Computed values

We ran DFT (r2SCAN) on a freestanding 1.24-nm-thick (010)-oriented thin film of TiSi2 in Fddd (shortest axis a, longest axis c, slab of 18 atomic planes terminated by Si on both sides, cut 0.72 Å above the next Ti plane, top face carrying an ordered O layer at 4.9 atoms nm⁻², at 300 K with current in the [100] direction, resolved by projection onto atom-centred spheres) and found that its layer-resolved ballistic conductance fraction (layer 18 from the top, Si plane) is 2.9 %.
We ran DFT (r2SCAN) on a free-standing 2.08 nm thick (0001) film of Pt2Al3 in P-3m1 (20 atomic layers, both faces Al-terminated and cut 0.97 Å above the next Pt layer, 300 K, current along [11-20], by projection on atomic spheres) and found that its layer-resolved ballistic conductance fraction (layer 7 from the top, Pt plane) is 10.5 %, its layer-resolved ballistic conductance fraction (layer 8 from the top, Al plane) is 1.8 %, its layer-resolved ballistic conductance fraction (layer 9 from the top, Pt plane) is 10.5 % and its layer-resolved ballistic conductance fraction (layer 10 from the top, Al plane) is 1.7 %.
When a free-standing 0.7 nm thick (110) film of Nb in Im-3m (3 atomic layers, with 6.4 F atoms/nm² adsorbed in an ordered layer on the top face, 300 K, current along [1-1-1], by projection on atomic spheres) is calculated with DFT (r2SCAN), the fraction of the ballistic conductance carried by the adsorbed F atoms is 0.8 %, the G_layer/G_total (ballistic, layer 1 from the top) is 33.4 %, the G_layer/G_total (ballistic, layer 2 from the top) is 22.6 % and the G_layer/G_total (ballistic, layer 3 from the top) is 43.3 %.